Ge at the coincidence interface of Cu(111) with Ti-terminated TiN(111), most stable site, one solute atom per 0.66 nm², matched at 4:3 surface cells, rotated by 30°, TiN strained by -2.4% and -2.4% | DFT-r2SCAN (remark: an idealized interface, with no sites tried inside the TiN) | smallest Ge-Cu spacing around the Ge solute 2.41 angstrom | smallest Ge-Ti spacing around the Ge solute 2.74 angstrom | q_Bader of the Ge solute -0.55 e | Hirshfeld magnetic moment on the Ge solute atom 0.00 μB | atomic volume of the Ge solute (Voronoi) 12.5 Å³